Computed values

With r²SCAN+rVV10, we obtain for C32H26N2 [P-1, no. 2] an effective mass m_n* for electrons 8° away from the c axis of 4.1 m₀, an electron effective mass at 19° from the b axis of 8.2 m₀ and a conduction-band effective mass 15° off the bc-plane normal of 25 m₀.
Calculations on C15H16ClCuN3O2 [P-1, no. 2] with r²SCAN+rVV10 yield an effective mass m_n* for electrons 6° away from the c axis of 42 m₀.
With r²SCAN, we obtain for NaNb2O4(AsO4) [P21/c, no. 14] an effective mass m_n* for electrons 19° away from the a axis of 2.7 m₀, an electron effective mass at 19° from the normal to the ab plane of 6.9 m₀ and an electron effective mass along b of 16 m₀.
Calculations on MnZn2H5 [Imm2] with r²SCAN yield an electron effective mass along [001] of 1.3 m₀, an electron effective mass along b of 1.5 m₀ and an electron effective mass along [100] of 6.2 m₀.
With r²SCAN+U, we obtain for CaIn2CrF6 [Pmmn, no. 59] an electron effective mass along b of 0.52 m₀, an electron effective mass along [100] of 0.65 m₀ and an electron effective mass along [001] of 0.68 m₀.
Calculations on RbLiSiF6 [P312] with r²SCAN yield a m_n* parallel to the (001) plane of 0.63 m₀ and an electron effective mass along [001] of 0.73 m₀.
Calculations on C3H5AgOS2 [P21/c, no. 14] with r²SCAN+rVV10 yield an electron effective mass along b of 1.1 m₀ and an electron effective mass along [001] of 2.8 m₀.
With r²SCAN+U+rVV10, we obtain for NaTl3VCl6 [R-3m, no. 166] a m_n* parallel to the (001) plane of 0.55 m₀ and an electron effective mass along [001] of 0.89 m₀.
Calculations on Zr2NiPtSn2 [Pm, no. 6] with r²SCAN yield a conduction-band effective mass 13° off the bc-plane normal of 0.55 m₀, an electron effective mass along b of 0.95 m₀ and an effective mass m_n* for electrons 13° away from the c axis of 1.1 m₀.
With r²SCAN, we obtain for KCdAsO4 [R-3, no. 148] a m_n* parallel to the (001) plane of 0.38 m₀ and an electron effective mass along [001] of 0.77 m₀.
With r²SCAN+rVV10, we obtain for C2H10Li2N2O8S2 [C2/c, no. 15] an electron effective mass along b of 0.63 m₀, an effective mass m_n* for electrons 2° away from the c axis of 0.87 m₀ and a conduction-band effective mass 2° off the bc-plane normal of 2.8 m₀.
With r²SCAN, we obtain for TlAgSeO4 [I-4] a m_n* parallel to the (001) plane of 3.7 m₀ and an electron effective mass along [001] of 1.3 m₀.